## elementary step AlH(CH$_{3}$)$_{2}$Cl* → AlH(CH$_{3}$)Cl* + CH$_{3}$* on Al-terminated γ-phase TiAl(110)
r²SCAN+rVV10//rev-vdW-DF2 results
remark: the same calculation in rev-vdW-DF2 missed its lab check; a bond is so stretched that an adsorbate may be little more than its pieces; a lower path, on which other bonds change too, may exist; the slab's lower magnetic state isn't used; further bonds break past the saddle
activation barrier from the adsorbed reactant: 0.38 eV

## MoS$_{2}$ (2H, freestanding monolayer, 2% biaxial compression) with Mo in place of one S atom
rev-vdW-DF2 results
remark: not checked against measurements
formation energy when neutral (from bcc Mo and α-S): 5.15 eV
formation energy when neutral (Mo-rich): 3.83 eV
formation energy when neutral (S-rich): 7.78 eV

## free pair of neutral iodine and mercury atoms, I → Hg (at rest), vs. E$_{lab}$, classical scattering on the repulsive part of V(r), lowest state found
scalar-relativistic r²SCAN results
remark: not checked against measurements
nuclear stopping cross section (at 163 eV): 462 eV Å²
nuclear stopping cross section (at 490 eV): 919 eV Å²
nuclear stopping cross section (at 1633 eV): 1790 eV Å²
nuclear stopping cross section (at 4898 eV): 3000 eV Å²

## the reaction Al(Me-amd)(CH3)* → Al(CH3)* + Me-amd* on Al-terminated θ-CuAl2(001), Me-amd: N,N'-dimethylacetamidinate
rev-vdW-DF2 results
remark: this method missed its lab check
activation barrier from the adsorbed reactant: 0.54 eV

## tetragonal (P42/nmc) ZrO2 with La on 6.25% of the cation sites, Ti on 3.12% of the cation sites and compensating vacancies on 1.56% of the O sites, stress-free, one quasi-random Zr29La2TiO63 cell
hybrid DFT (HSE06) results
remark: not checked against measurements; the tetragonal cell is distorted, and is tetragonal only on average
calculated band gap (counting any defect levels): 5.36 eV

## substrate-free Hf$_{0.5}$Zr$_{0.5}$O$_{2}$ film 5 cation layers thick, cut parallel to the (211) plane of the antipolar Pbca crystal, indices based on a 10.0 × 5.2 × 5.1 Å unit cell, layered Hf/Zr ordering, 4 adsorbed H$_{2}$O per face, 90 Å² surface cell
r²SCAN+rVV10 results
remark: this method missed its lab check
surface energy (mean of both faces, relative to the crystal and free H2O at 0 K): 0.48 J/m2
energy change from the bare film (per H2O taken up, negative if favorable): -1.517 eV

## Ti-substituted Pca2₁ Hf$_{0.5}$Zr$_{0.5}$O$_{2}$, 6.25% of cation sites, (111) thin film under 0% biaxial strain, one quasirandom Hf$_{15}$Zr$_{15}$Ti$_{2}$O$_{64}$ supercell
r²SCAN+rVV10 results
remark: not checked against measurements
lattice constant a: 5.244 Å
lattice constant b: 5.018 Å
lattice constant c: 5.047 Å

## dissociation of RhOBr into RhBr and O in the gas phase
ωB97M-V//ωB97X-D3(BJ) results
remark: not checked against measurements; unsure, as CCSD(T) disagrees
bond dissociation energy at 0 K: 3.49 eV